Simulation summary

With r2SCAN+rVV10//rev-vdW-DF2, we obtain for CCH$_2$CH$_2$CCCH$_2$CHC* + O* → CCH$_2$CH$_2$CCCHCHC* + OH* on Ru(0001) (remark: not checked against measurements) a reaction energy (each species adsorbed separately) of 0.59 eV.
With r2SCAN+rVV10//rev-vdW-DF2, we obtain for CH$_2$CH* + O* → C$_2$H$_2$* + OH* on Mo(110) (remark: not checked against measurements) a reaction energy (each species adsorbed separately) of -0.07 eV.